DFT results

Fe6Ga5 (space group C2/m), (11-1) surface, ending in half a plane of Fe over Ga / r²SCAN / E_surf 1.83 J/m2
(10-11) Sc4C surface (space group P-3m1, #164), outermost layer Sc, subsurface Sc and C / r²SCAN / E_surf 1.49 J/m2